Simulation summary

compound & space group & case & theory & remark & result \\
\hline
Sn$_{2}$Pb$_{2}$Se$_{2}$TeS & Cm & uniaxially strained by +1.6% along [010] & PBEsol & doubtful: the gap is so narrow that the bands may be crossed or inverted & theoretical direct band gap 0.084 eV \\
Cd$_{3}$BeS$_{2}$Se$_{2}$ & R3m & +1% isotropic strain within the (10-10) plane & PBEsol & - & cell volume per atom 23.7 Å^3/atom \\
Tl$_{2}$Na$_{2}$Se$_{5}$S & Cm & - & TASK & - & directional harmonic mean hole mass ⟨1/m$_{h}$*⟩⁻¹ 0.692 mₑ \\
Mn-Fe-Al compound Mn$_{3}$FeAl$_{4}$ & P4/mmm & - & r²SCAN & doubtful: it relaxed to a cell whose proportions differ from the given one's by over 8%; without LO-TO splitting & ω$_{max}$(Γ) 345 1/cm \\
BiBaO$_{2}$I & I4mm & - & HSE06 & - & density ρ 6.776 g/cm3; average nearest-neighbor distance 2.602 Å; a-axis length 4.120 Å; cell length c 14.59 Å; average distance from the Ba site to its 4 nearest neighbors 2.580 Å \\
BiSb$_{5}$O$_{8}$S & P1 & - & optPBE-vdW & - & theoretical energy band gap 1.80 eV \\
BaGeS$_{2}$ & Pm & - & PET-OMAD-S (machine-learned potential) & without LO-TO splitting & ω$_{max}$(Γ) 341 1/cm \\
barium lutetium silver oxide Ba$_{2}$LuAgO$_{4}$ & P4/mmm & - & HSE06 & - & theoretical direct band gap 3.318 eV \\